Computed values

| Compound | Symmetry | experiment | Theory | Result |
|---|---|---|---|---|
| ordered Hf0.5Ti0.5O2 | P1 | Hf0.5Ti0.5O2 (orthorhombic, Pbcn): optical gap 3.42 eV (film, as deposited, indirect allowed transition, XPS Hf:Ti 0.48:0.52, optical absorption) | hybrid DFT (HSE06) | calculated least direct gap 4.63 eV; calculated band gap with spin-orbit coupling 4.63 eV; calculated least direct gap with spin-orbit coupling 4.63 eV |
| Sr4IrCl3 | P2/c | - | r2SCAN+rVV10 | mean Bader basin volume (Sr) 21.7 Å³; mean Bader basin volume (Ir) 50.0 Å³; mean Bader basin volume (Cl) 34.7 Å³ |